Computed values

When the reaction O-H* + RuCpEt(CO)2 → O-Ru(C5H5)(CO)2* + C2H6 (RuCpEt(CO)2 = dicarbonyl(cyclopentadienyl)(ethyl)ruthenium) at a full inhibitor layer of bis(dimethylamino)dimethylsilane (bound by SiMe2(NMe2)2 + H* → SiC4H12N* + C2H7N; 2.1 per nm²) on amorphous SiO2 with 4.1×10¹⁴ OH/cm² (1.45 nm² cell) is calculated with optB88-vdW//r²SCAN+rVV10 (remark: not checked against measurements; a structure isn't fully relaxed; from a constrained structure, not a true saddle; one patch of a glass that a learned potential made; the slab has a lower form), the transition-state energy relative to the separated reactants is 2.57 eV, the Ea from the adsorbed state is 3.59 eV and the ΔETS = ETS(with inhibitor) − ETS(without inhibitor), best site on each surface is 2.73 eV.
When the reaction [C7H5O2]* + Ru(EtCp)2 → EtCp* + [C7H5O2]Ru(EtCp)* (Ru(EtCp)2 = bis(ethylcyclopentadienyl)ruthenium) at a full inhibitor layer of benzoic acid (bound by PhCOOH → C7H5O2* + ½ H2; 1.9 per nm²) on bare Ru(0001) surface (1.57 nm² cell) is calculated with rev-vdW-DF2//r²SCAN+rVV10 (remark: not checked against measurements; from a constrained structure, not a true saddle; its electronic state is in doubt), the transition-state energy relative to the separated reactants is 3.74 eV and the Ea from the adsorbed state is 4.57 eV.
We ran rev-vdW-DF2//r²SCAN+rVV10 on the reaction O-H* + Ru(tmm)(CO)3 → O-Ru(CO)3(tmm·H)* (Ru(tmm)(CO)3 = tricarbonyl(trimethylenemethane)ruthenium) at a full inhibitor layer of aniline (bound by aniline + OH* → C6H6N* + H2O; 3.6 per nm²), less one molecule per cell, on OH-terminated wz-CoO(0001), 5.7 bridge-bonded OH per nm², a model for cobalt's native oxide (1.40 nm² cell) (remark: not checked against measurements; a higher saddle may lie on the way; an unconfirmed saddle; this method nearly closes the oxide's gap) and found that its transition-state energy relative to the separated reactants is 0.43 eV, its Ea from the adsorbed state is 1.01 eV and its ΔETS = ETS(with inhibitor) − ETS(without inhibitor), best site on each surface is -0.01 eV.
We ran HSE06-D3(BJ)//r²SCAN+rVV10 on the reaction Ru(EtCp)2 → C14H17Ru* + H* (by C-H scission; Ru(EtCp)2 = bis(ethylcyclopentadienyl)ruthenium) at a full inhibitor layer of pyridine (bound by pyridine → C5H4N* + H*; 2.0 per nm²), less one molecule per cell, on amorphous MoO3 with 4.1 OH per nm² (a model of molybdenum's native oxide) (1.46 nm² cell) (remark: not checked against measurements; an unconfirmed saddle; its electronic state is in doubt; one patch of a glass that a learned potential made) and found that its transition-state energy relative to the separated reactants is 1.33 eV, its Ea from the adsorbed state is 2.30 eV and its ΔETS = ETS(with inhibitor) − ETS(without inhibitor), best site on each surface is 1.34 eV.
When the reaction Hf(MeCp)2Me2 → Hf(MeCp)Me2* + MeCp* (Hf(MeCp)2Me2 = dimethylbis(methylcyclopentadienyl)hafnium) on bare Mo(110) surface (1.12 nm² cell) is calculated with rev-vdW-DF2//r²SCAN+rVV10 (remark: r2SCAN+rVV10 missed its lab check on barriers; a higher saddle may lie on the way; crowded by its periodic images; the saddle covers only part of the step; the saddle may be that of another motion), the transition-state energy relative to the separated reactants is -2.03 eV and the largest barrier from any local minimum along the path is 0.17 eV.
When the reaction Ru(acac)3 → C15H20O6Ru* + H* (by C-H scission; Ru(acac)3 = tris(acetylacetonato)ruthenium) on bare C54-TiSi2(001) (1.57 nm² cell) is calculated with r²SCAN+rVV10 (remark: this method missed its lab check on barriers; crowded by its periodic images; other bonds change too; the slab has a lower form), the transition-state energy relative to the separated reactants is -5.54 eV.
When the reaction Ge-H* + MoO2Cl2 → Ge-(MoO2Cl2·H)* on Si0.5Ge0.5(100) surface with each dimer's Si bearing OH and its Ge bearing H, on alternate sides of the dimer row (1.22 nm² cell) is calculated with HSE06-D3(BJ)//r²SCAN+rVV10 (remark: r2SCAN+rVV10 missed its lab check on barriers; one random arrangement of the alloy), the transition-state energy relative to the separated reactants is -0.29 eV.
We ran HSE06-D3(BJ)//r²SCAN+rVV10 on the reaction HfCl4 → HfCl3* + Cl* at a full inhibitor layer of isopropanol (bound by iPrOH + OH* → C3H7O* + H2O; 5.0 per nm²) on amorphous HfO2 with 6.7 OH per nm² (1.19 nm² cell) (remark: not checked against measurements; from a constrained structure, not a true saddle; one patch of a glass that a learned potential made) and found that its transition-state energy relative to the separated reactants is 0.61 eV, its Ea from the adsorbed state is 1.19 eV and its ΔETS = ETS(with inhibitor) − ETS(without inhibitor), best site on each surface is 2.98 eV.
When the reaction Mo(C6H6)2 → C12H11Mo* + H* (by C-H scission) at a full inhibitor layer of aniline (bound by aniline → C6H6N* + ½ H2; 2.7 per nm²), less one molecule per cell, on bare W(110) surface (1.48 nm² cell) is calculated with rev-vdW-DF2//r²SCAN+rVV10 (remark: not checked against measurements; a spectator ligand has slipped on or left its metal; a structure isn't fully relaxed; an unconfirmed saddle; other bonds change too), the transition-state energy relative to the separated reactants is -1.31 eV and the ΔETS = ETS(with inhibitor) − ETS(without inhibitor), best site on each surface is 1.88 eV.
When the reaction MoO2Cl2 → MoOCl2* + O* at a full inhibitor layer of pyridine (bound by pyridine → C5H4N* + ½ H2; 5.2 per nm²) on bare cubic TaN(100), distorted (1.54 nm² cell) is calculated with optB88-vdW//r²SCAN+rVV10 (remark: not checked against measurements; the ideal slab's distortion is peculiar to this cell; the reference layer relaxed to a lower form), the transition-state energy relative to the separated reactants is 0.56 eV, the ΔETS = ETS(with inhibitor) − ETS(without inhibitor), best site on each surface is 5.38 eV and the ΔE, separated reactants → adsorbed products is -0.89 eV.
When the reaction MoO2(acac)2 → MoO2(acac)* + acac* (MoO2(acac)2 = bis(acetylacetonato)dioxomolybdenum) on hydroxylated m-ZrO2(-111), bridging OH coverage 4.5 nm⁻² (1.33 nm² cell) is calculated with HSE06-D3(BJ)//r²SCAN+rVV10 (remark: r2SCAN+rVV10 missed its lab check on barriers; a lower path may exist; the saddle may be that of another motion), the transition-state energy relative to the separated reactants is -1.30 eV.
When the reaction N-H* + MoO2Cl2 → N-MoO2Cl* + HCl at a full inhibitor layer of octylphosphonic acid (bound by OctPO3H2 + NH2* → PC8H18O3* + NH3; 4.3 per nm²), less one molecule per cell, on NH2/NH-terminated amorphous Si3N4 (4.3 NH2/nm², 4.3 NH/nm²) (1.16 nm² cell) is calculated with optB88-vdW//r²SCAN+rVV10 (remark: not checked against measurements; an unconfirmed saddle; its edge-sharing tetrahedra may be unusually reactive; one patch of a glass that a learned potential made; the reference layer relaxed to a lower form; the slab has a lower form), the transition-state energy relative to the separated reactants is 0.86 eV and the Ea from the adsorbed state is 1.52 eV.
When the reaction [C6H6N]H* + Hf(NMe2)4 → [C6H6N]Hf(NMe2)3* + HNMe2 (Hf(NMe2)4 = tetrakis(dimethylamido)hafnium) at a full inhibitor layer of aniline (bound by aniline → aniline*; 0.9 per nm²) on non-crystalline Al2O3 with an areal fluorine density of 7.2 atoms nm⁻² (1.11 nm² cell) is calculated with rev-vdW-DF2//r²SCAN+rVV10 (remark: not checked against measurements; an unconfirmed saddle; one patch of a glass that a learned potential made; the slab has a lower form), the transition-state energy relative to the separated reactants is -0.84 eV and the Ea from the adsorbed state is 0.38 eV.
When the reaction Mn(iPr-amd)2 → Mn(iPr-amd)* + iPr-amd* (Mn(iPr-amd)2 = bis(N,N'-diisopropylacetamidinato)manganese) on bare Cu(111) surface (1.48 nm² cell) is calculated with r²SCAN+rVV10 (remark: this method missed its lab check on barriers; from a constrained structure, not a true saddle), the transition-state energy relative to the separated reactants is -2.25 eV.
When the reaction RuCpEt(CO)2 → Ru(C5H5)(CO)2* + Et* (RuCpEt(CO)2 = dicarbonyl(cyclopentadienyl)(ethyl)ruthenium) at a full inhibitor layer of acetylacetone (enol) (bound by Hacac → C5H7O2* + ½ H2; 3.4 per nm²), less one molecule per cell, on bare TiN(100) (1.78 nm² cell) is calculated with r²SCAN+rVV10 (remark: not checked against measurements; its electronic state is in doubt), the transition-state energy relative to the separated reactants is 0.43 eV, the Ea from the adsorbed state is 0.94 eV and the ΔETS = ETS(with inhibitor) − ETS(without inhibitor), best site on each surface is 0.76 eV.
We ran rev-vdW-DF2//r²SCAN+rVV10 on the reaction [C5H7O2]* + MoCl5 → Cl* + [C5H7O2]MoCl4* at a full inhibitor layer of acetylacetone (enol) (bound by Hacac + OH* → C5H7O2* + H2O; 2.5 per nm²) on disordered RuO2 on Ru(0001) with an OH density of 3.8 nm⁻² (ruthenium native-oxide model) (1.57 nm² cell) (remark: not checked against measurements; from a constrained structure, not a true saddle; its electronic state is in doubt; one patch of a glass that a learned potential made; the top may be a constrained point on the way into the layer) and found that its transition-state energy relative to the separated reactants is 0.56 eV and its Ea from the adsorbed state is 2.13 eV.
We ran optB88-vdW//r²SCAN+rVV10 on the reaction [C4H9S]* + MoO2Cl2 → Cl* + [C4H9S]MoO2Cl at a full inhibitor layer of butanethiol (bound by BuSH + OH* → C4H9S* + H2O; 5.5 per nm²), less one molecule per cell, on hydroxylated w-ZnO(0001) with 5.6 bridging OH nm⁻² (1.44 nm² cell) (remark: not checked against measurements; from a constrained structure, not a true saddle; the polar slab has an unscreened field; the top may be a constrained point on the way into the layer) and found that its transition-state energy relative to the separated reactants is 0.27 eV.
We ran HSE06-D3(BJ)//r²SCAN+rVV10 on the reaction [C4H9S]* + Hf(NMe2)4 → NMe2* + [C4H9S]Hf(NMe2)3 (Hf(NMe2)4 = tetrakis(dimethylamido)hafnium) at a full inhibitor layer of butanethiol (bound by BuSH + OH* → C4H9S* + H2O; 5.8 per nm²) on hydroxylated h-La2O3(0001) with 10.0 OH nm⁻² (1.20 nm² cell) (remark: not checked against measurements; from a constrained structure, not a true saddle; the slab has a lower form; the surface has many forms, and lower ones may exist) and found that its transition-state energy relative to the separated reactants is 8.91 eV and its Ea from the adsorbed state is 9.52 eV.
We ran rev-vdW-DF2//r²SCAN+rVV10 on the reaction MoO2Cl2 → MoO2Cl* + Cl* at a full inhibitor layer of pyridine (bound by pyridine → C5H4N* + ½ H2; 4.2 per nm²), less one molecule per cell, on bare Pt(111) surface (1.67 nm² cell) (remark: not checked against measurements) and found that its transition-state energy relative to the separated reactants is -1.16 eV, its Ea from the adsorbed state is 0.05 eV, its ΔETS = ETS(with inhibitor) − ETS(without inhibitor), best site on each surface is -0.07 eV and its ΔE, separated reactants → adsorbed products is -1.27 eV.
We ran rev-vdW-DF2//r²SCAN+rVV10 on the reaction Ru(acac)3 → C15H20O6Ru* + H* (by C-H scission; Ru(acac)3 = tris(acetylacetonato)ruthenium) on bare Co(0001) (1.47 nm² cell) (remark: r2SCAN+rVV10 missed its lab check on barriers; a higher saddle may lie on the way) and found that its transition-state energy relative to the separated reactants is -1.37 eV.